ordered SiTe0.5S0.5 (space group P1), temperature: 900, bands: hse06, carriers: holes, doping: 19; AMSET without the carriers' screening of phonons (r²SCAN's bands fitted to HSE06's, with spin-orbit coupling); p-type Seebeck coefficient S (10¹⁹ cm⁻³, 900 K, AMSET): 498 uV/K; AMSET power factor S²σ at optimal hole doping at 900 K: 16.7 μW/(cm K²); AMSET best-axis power factor S²σ at optimal hole doping at 900 K: 50.3 μW/(cm K²); best-to-worst-axis S²σ ratio at 900 K from AMSET, at the hole concentration that maximises the best-axis S²σ: 64.4; ZT_max (p-type, T = 900 K, κph assumed): 0.83
K3Sr2P (space group P-3m1); r2SCAN (remark: the magnetic order is undecided); net magnetization: 0.07 μB/atom